Calculated properties

Compound	Symmetry	System	Theory	Remark	Formation energy E_f of the defect with charge +2 for a Fermi level at the top of the valence band [eV]	Formation energy E_f of the defect with charge +1 for a Fermi level at the top of the valence band [eV]	Formation energy E_f of the defect with charge 0 for a Fermi level at the top of the valence band [eV]
B2CS	I-42d, #122	native C interstitial, in the growth environment that most promotes this defect	r2SCAN with HSE06 band edges	further charges may be stable	4.11	4.12	5.02